Simulation summary

compound; symmetry; functional; atomic volume [Å3/atom]
tetragonal Sr2SSe; P4/mmm, no. 123; DFT-r2SCAN; 29.3